Simulation summary

[a hydrogen-like model (on r2SCAN+rVV10's band mass)] SnCdAg2Se2S2 (space group C2), point defect Cu(i) (remark: a hydrogen-like estimate): defect's donor level, below the conduction-band bottom = 0.01 eV, defect's deepest level, from the nearer band edge = 0.01 eV
[r2SCAN, against HSE06's band edges] BaAl4O7 (space group Pnma), interstitial S: defect's donor level, below the conduction-band bottom = 3.61 eV, defect's acceptor level, above the valence-band top = 3.91 eV, defect's deepest level, from the nearer band edge = 2.42 eV